Computed values

Task: estimate the DFT-HSE06 result for interstitial O near the interface of amorphous ZrO2 on amorphous Al2O3 (2.7 Å into the amorphous ZrO2 from interface 1, bonded to 1 Al + 1 O at charge +2, bonded to 3 Al at charge -2) (remark: one site in one model; the glass itself may hold the carrier; includes a wider rearrangement of the stack; the defect moves or rebonds away from this site; its depth differs with its charge; this method missed its lab check; includes rebonding).
Answer: vertical charge transition level above the VBM of amorphous ZrO2 (charge +2 → +1) 4.97 eV, reorganization energy in the final charge state, q = +2 → +1 4.56 eV and ΔQ (+2/+1) 9.1 amu^½ Å